Within RPBE//rev-vdW-DF2, the reaction TiNCl* → TiCl* + N* on N/Ti-terminated TiN(100) (remark: this method puts whole depositions too far uphill) is found to have a reaction energy relative to isolated adsorbed species, without coadsorbate interactions of 3.10 eV.